DFT results

[r²SCAN+rVV10] TlHfSe2 (P-3m1): total magnetic moment per atom = 0.00 μ_B/atom
[r²SCAN+rVV10] L12 TiPd3 (Pm-3m): total magnetic moment per atom = 0.00 μ_B/atom
[GGA-PBEsol] PrNiGe (I41md) (remark: 4f moments left out): total magnetic moment per atom = 0.00 μ_B/atom
[HSE06+D3] Na2Mg(CO3)2 (R-3): total magnetic moment per atom = 0.00 μ_B/atom
[r²SCAN] CeMg2Si2-type BaPd2As2: total magnetic moment per atom = 0.00 μ_B/atom
[r²SCAN+rVV10] Ba2LaRh3Si3 (Pmmn): total magnetic moment per atom = 0.00 μ_B/atom
[r²SCAN] BaSc4Au3Sn (P4/nmm): total magnetic moment per atom = 0.00 μ_B/atom
[r²SCAN] HfPoSe (Pnma): total magnetic moment per atom = 0.00 μ_B/atom
[r²SCAN] Nb2TcRhAs2 (P21/m): total magnetic moment per atom = 0.00 μ_B/atom
[HSE06+D3] Li3Bi (Fm-3m): total magnetic moment per atom = 0.00 μ_B/atom
[GGA-PBEsol] Sc2Rh4PtB2Te (P4/mbm): total magnetic moment per atom = 0.00 μ_B/atom
[r²SCAN] ThCl4 (I41/a): total magnetic moment per atom = 0.00 μ_B/atom
[r²SCAN] ZrAl4 (Cmmm): total magnetic moment per atom = 0.00 μ_B/atom
[r²SCAN] CsCu4TeSe2 (P21/m): total magnetic moment per atom = 0.00 μ_B/atom
[r²SCAN+rVV10] CaPd2Ge2 (I4/mmm): total magnetic moment per atom = 0.00 μ_B/atom
[r²SCAN] Th3P4-type Ti3N4 (I-43d): total magnetic moment per atom = 0.00 μ_B/atom